According to r²SCAN, NbMnAl (space group P63/mmc) (remark: doubtful) has a V/N of 15.7 Å³ per atom.

At the PET-OMat-S (machine-learned potential) level, Hf2TaSi2 (space group P4/mbm) shows a V/N of 17.3 Å³ per atom.

At the WC level, KLaIn2Cl6 (space group R3) (remark: doubtful: it includes the strain energy of another functional's geometry) shows a formation energy of -1.67 eV atom⁻¹.

According to HSE, CsKInBi (space group R3m) (at 1.5 GPa) has a calculated direct band gap of 1.068 eV and a harmonic mean of the directional hole effective masses of 0.582 m_0.

According to HSE, Ca2MnSbO6 (space group C2/m) (+3.6% shear strain between [001] and [010]) (remark: not the ground state) has a net magnetization of 0.40 Bohr magnetons per atom.

According to GGA-PBEsol, Sr4CoAg3 (space group R-3m) (remark: not the ground state; without LO-TO splitting) has a highest-frequency Γ mode without LO–TO splitting of 131 1/cm.

At the PBEsol+D4 level, Cs2AuH5 (space group I4mm) (-3% biaxial strain in the (001) plane, other dimensions held) shows a calculated direct band gap of 1.052 eV.

According to GFN1-xTB (tight binding), ordered Ga0.375Al0.625P0.125As0.875 (space group R3m) has a V/N of 22.4 Å³ per atom.